{"formula": "α-cristobalite SiO2(101) with 4.9 single silanols per nm²", "case": "band of the rock of CH3 bonded to C (the lower in wavenumber of 2 such; 2 modes per cell) at the reacting site after the step O-H* + Hf(MeCp)2Me(OMe) → O-Hf(MeCp)2(OMe)* + CH4, 1.6 nm² cell", "xc": "PBEsol", "remark": "not checked against measurements; the product may have lower forms; rough, from few k-points", "infrared intensity (per cell, summed over both in-plane directions) [km/mol]": 1.8}
{"formula": "otherwise H-covered Si(001)-2×1", "case": "band of the symmetric Si-H stretch of SiH2 bonded to two Si (one mode per cell) at the reacting site after the step Si2H6(g) → Si2H5* + H* (at the two atoms of one dimer (bare Si and bare Si)), 2.4 nm² cell", "xc": "PBEsol", "remark": "not checked against measurements; the product may have lower forms; rough, from few k-points", "infrared intensity (per cell, summed over both in-plane directions) [km/mol]": 80}